DFT results

GaN (space group P6_3mc) doped with 6.1×10²⁰ cm⁻³ of As replacing 1.39% of the N atoms (periodic dopants in charge state q = 0, undoped lattice parameters from r2SCAN, w/o SOC) was studied in LAK on r2SCAN geometries (remark: not checked against measurements), where its shift of the valence band edge on doping (aligned at the host's cores) equals 0.054 eV, its spectral weight kept by the valence band edge equals 94 %, its share of the valence band edge on As equals 8.8 %, its shift of the conduction band edge on doping (aligned at the host's cores) equals 0.037 eV, its spectral weight kept by the conduction band edge equals 98 % and its share of the conduction band edge on As equals 0.4 %.
Ca-doped InP (F-43m, 6.1×10²⁰ cm⁻³, 3.12% of In sites substituted) (periodically arranged neutral impurities, cell dimensions from r2SCAN+rVV10 for the undoped crystal, no spin-orbit interaction) was studied in TASK on r2SCAN geometries (remark: not checked against measurements), where its shift of the valence band edge on doping (aligned at the host's cores) equals 0.029 eV, its spectral weight kept by the valence band edge equals 96 %, its share of the valence band edge on Ca equals 1.6 %, its shift of the conduction band edge on doping (aligned at the host's cores) equals 0.077 eV, its spectral weight kept by the conduction band edge equals 92 % and its share of the conduction band edge on Ca equals 0.0 %.
In₂O₃ (Ia-3) doped with antimony to 4.8×10²⁰ cm⁻³ (1.56% of the indium sites) (periodic neutral impurity centers, 6 O in the first coordination shell, pristine r2SCAN lattice vectors, non-SOC calculation) was studied in TASK on r2SCAN geometries (remark: not checked against measurements), where its shift of the valence band edge on doping (aligned at the host's cores) equals -0.021 eV, its spectral weight kept by the valence band edge equals 93 %, its share of the valence band edge on Sb equals 0.0 %, its shift of the conduction band edge on doping (aligned at the host's cores) equals -0.162 eV, its spectral weight kept by the conduction band edge equals 95 % and its share of the conduction band edge on Sb equals 3.8 %.
Within TASK on r2SCAN geometries, MgZnO₂ in space group Pmc2₁ with 3.12% Ce substitution on the Zn sublattice, 6.6×10²⁰ cm⁻³ (chemically ordered alloy, periodic neutral impurities, r2SCAN lattice of the undoped host, spin-orbit coupling neglected) (remark: not checked against measurements) is found to have a shift of the valence band edge on doping (aligned at the host's cores) of -0.018 eV, a spectral weight kept by the valence band edge of 94 %, a share of the valence band edge on Ce of 0.0 %, a spin splitting of the valence band edge (minority minus majority) of 0.000 eV, a shift of the conduction band edge on doping (aligned at the host's cores) of -0.036 eV and a spectral weight kept by the conduction band edge of 89 %.
Within HSE06 on r2SCAN geometries, In2O3 (Ia-3) with Se on 4.17% of the O sites (1.9×10²¹ cm⁻³) (periodic array of neutral dopants, at the undoped r2SCAN lattice, no spin-orbit coupling) (remark: not checked against measurements) is found to have a shift of the valence band edge on doping (aligned at the host's cores) of -0.055 eV, a spectral weight kept by the valence band edge of 85 %, a share of the valence band edge on Se of 0.4 %, a shift of the conduction band edge on doping (aligned at the host's cores) of 0.162 eV, a spectral weight kept by the conduction band edge of 94 % and a share of the conduction band edge on Se of 3.0 %.
Within LAK on r2SCAN geometries, heavily lead-doped 3C-SiC (F-43m) with 1.56% carbon-site substitution (7.6×10²⁰ cm⁻³) (periodic dopants in charge state q = 0, undoped lattice parameters from r2SCAN, w/o SOC) (remark: not checked against measurements) is found to have a shift of the valence band edge on doping (aligned at the host's cores) of -0.128 eV, a spectral weight kept by the valence band edge of 85 %, a share of the valence band edge on Pb of 1.0 %, a shift of the conduction band edge on doping (aligned at the host's cores) of -0.053 eV, a spectral weight kept by the conduction band edge of 96 % and a share of the conduction band edge on Pb of 1.9 %.
Within TASK on r2SCAN+rVV10 geometries, γ-InSe (R3m) with Br on 2% of the Se sites (3.4×10²⁰ cm⁻³) (bulk layered crystal, periodic array of neutral dopants, site beside 3 In (in its layer's upper half, along z), at the undoped r2SCAN+rVV10 lattice, site symmetry 3m, no spin-orbit coupling) (remark: not checked against measurements; another form is close in energy, and other methods may prefer it) is found to have a shift of the valence band edge on doping (aligned at the host's cores) of -0.034 eV, a spectral weight kept by the valence band edge of 98 %, a share of the valence band edge on Br of 0.4 %, a shift of the conduction band edge on doping (aligned at the host's cores) of -0.056 eV, a spectral weight kept by the conduction band edge of 98 % and a share of the conduction band edge on Br of 1.0 %.
Within r2SCAN on r2SCAN+rVV10 geometries, 2H-MoSe₂ (space group P63/mmc) with Sn replacing 4.17% of the Mo atoms (6.7×10²⁰ cm⁻³) (bulk layered structure, periodically repeated neutral impurities, r2SCAN+rVV10 lattice of the pure host, spin-orbit coupling not included) (remark: not checked against measurements) is found to have a shift of the valence band edge on doping (aligned at the host's cores) of -0.097 eV, a spectral weight kept by the valence band edge of 65 %, a share of the valence band edge on Sn of 3.9 %, a spin splitting of the valence band edge (minority minus majority) of 0.100 eV, a shift of the conduction band edge on doping (aligned at the host's cores) of 0.000 eV and a spectral weight kept by the conduction band edge of 80 %.